the gas-phase ion-pair formation e⁻ + GaCl3(CO) → GaCl2(CO)⁺ + Cl⁻ + e⁻; r²SCAN-D4//ωB97X-D3(BJ) (remark: not checked against measurements); 0 K thermochemical limit for the reaction 8.21 eV
the gas-phase dissociative ionization e⁻ + GaMe(iBu) → GaMe + iBu⁺ (rearranged) + 2 e⁻; B2GP-PLYP-D3(BJ)//ωB97X-D3(BJ) (remark: not checked against measurements); 0 K thermochemical limit for the reaction 7.76 eV